Calculated properties

1. Ag<sub>3</sub>Pt<sub>6</sub>Ir [P3m1]: r²SCAN (remark: doubtful) electronic DOS in a window of about ±0.2 eV centered on the Fermi energy 0.948 states/eV per atom
2. Ni<sub>2</sub>Rh<sub>5</sub>Hf [I4/mmm]: GGA-PBEsol electronic DOS in a window of about ±0.2 eV centered on the Fermi energy 1.343 states/eV per atom
3. Pt<sub>2</sub>ScY [P4/mmm]: LDA (VWN) electronic DOS in a window of about ±0.2 eV centered on the Fermi energy 0.618 states/eV per atom, average electron speed at the Fermi level 6.156 10⁵ m/s
4. Ni<sub>2</sub>VTi<sub>2</sub>Zr<sub>3</sub> [C2]: SG4 electronic DOS in a window of about ±0.2 eV centered on the Fermi energy 1.254 states/eV per atom